Calculated properties

When the point defect Te$_{I}$ in orthorhombic SbSI (antimony sulfide iodide) (space group Pnma, #62) (on 1 of 8 sublattice sites) is calculated with DFT-LDA (remark: doubtful: the moment doesn't fit the electron count, so bands are partly filled on this k-mesh), the net spin magnetization integrated over the cell is 0.873 μ_B and the highest spin moment of any atom is 0.216 μ_B.